{"compound": "IGZO", "space_group": "P2/m", "system": "complex of an indium vacancy and a nitrogen dopant on an oxygen site, Ga and Zn ordered in rows, charge 0, spin 1, on the In site with 6 O at a mean 2.19 Å and the O site with 1 Ga and 3 In at a mean 2.15 Å, about C1 symmetry, nucleus: Zn with 4 O at 1.94 to 2.19 Å and 1 N at 2.13 Å, 2.13 Å from the atom with the most spin", "method": "r2SCAN on HSE06 geometries", "remark": "the isotropic part lacks core polarization", "isotropic part of the zinc-67 hyperfine coupling [MHz]": 25.6, "b(⁶⁷Zn) (hyperfine convention A∥ = a + 2b) [MHz]": 3.26}
{"compound": "wurtzite zinc(II) oxide", "system": "complex of hydrogen at an interstitial site and a nitrogen dopant on an oxygen site, charge +1, spin 1/2, about Cs symmetry, nucleus: Zn with 3 O at 1.96 to 1.98 Å and 1 N at 1.98 Å, 1.98 Å from the atom with the most spin, mean of 2 alike", "method": "r2SCAN on HSE06 geometries", "remark": "the isotropic part lacks core polarization", "isotropic part of the zinc-67 hyperfine coupling [MHz]": -22.8, "b(⁶⁷Zn) (hyperfine convention A∥ = a + 2b) [MHz]": -2.80}